| compound | method | remark | dielectric film density [g/cm3] | insulator ε∞ |
|---|---|---|---|---|
| 4H-SiC channel with an a-Al0.7Si0.3O1.65 dielectric | r²SCAN | a learned potential made the glass | 2.523 | 2.377 |
| GaN channel with an a-Al0.9Tm0.1O1.5 dielectric | r²SCAN | a learned potential made the glass | 3.791 | 2.820 |
| SiGe3 channel with an a-Ca0.8Hf0.2O1.2 dielectric | r²SCAN | a learned potential made the glass; this method failed its lab check | 4.289 | 3.365 |
| 1L MoS2 channel with an a-Ti0.8La0.2O1.9 dielectric | r²SCAN | a learned potential made the glass; this method failed its lab check | 4.025 | 4.558 |
| Si channel with an a-Al0.8Sc0.2O1.5 dielectric | r²SCAN | a learned potential made the glass; this method failed its lab check | 3.161 | 3.013 |
| InAs channel with an a-BaO dielectric | r²SCAN | a learned potential made the glass; this method failed its lab check | 5.281 | 3.736 |
| 4H-SiC channel with an a-ScO1.29N0.14 dielectric | r²SCAN | a learned potential made the glass | 3.642 | 4.440 |
| amorphous Sc0.7Y0.3O1.5 on 4H-SiC | r²SCAN | a learned potential made the glass | 4.107 | 4.063 |
| InGaAs2 channel with an a-Ba0.8Zr0.2O1.2 dielectric | r²SCAN | a learned potential made the glass; this method failed its lab check | 5.089 | 3.545 |
| 4H-SiC channel with an a-Al0.7Ga0.3O1.5 dielectric | r²SCAN | a learned potential made the glass | 3.604 | 2.867 |
| amorphous Sc0.7Nb0.3O1.8 on Si | r²SCAN | a learned potential made the glass; this method failed its lab check | 4.023 | 4.321 |
| 4H-SiC channel with an a-Sr0.7Al0.3O0.84N0.21 dielectric | r²SCAN | a learned potential made the glass | 4.098 | 3.549 |
| Ge channel with an a-Al0.8Sc0.2O1.5 dielectric | r²SCAN | a learned potential made the glass; this method failed its lab check | 3.161 | 3.013 |
| amorphous Ti0.9Dy0.1O1.95 on Ga2AsP | r²SCAN | a learned potential made the glass; this method failed its lab check | 3.939 | 4.611 |
| Ge channel with an a-Sc0.8Si0.2O1.6 dielectric | r²SCAN | a learned potential made the glass; this method failed its lab check | 3.435 | 3.733 |
| Si channel with an a-Al0.6Ba0.4O1.3 dielectric | r²SCAN | a learned potential made the glass; this method failed its lab check | 4.003 | 2.868 |
| Si channel with an a-AlN dielectric | r²SCAN | a learned potential made the glass; this method failed its lab check | 2.978 | 4.407 |
| Ge channel with an a-Al0.9P0.1O1.6 dielectric | r²SCAN | a learned potential made the glass; this method failed its lab check | 2.654 | 2.449 |
| GaN channel with an a-Sc0.9Sr0.1O1.45 dielectric | r²SCAN | a learned potential made the glass | 3.745 | 4.057 |
| amorphous Al0.8Mg0.2O1.4 on monolayer MoSe2 | r²SCAN | a learned potential made the glass; this method failed its lab check | 2.905 | 2.667 |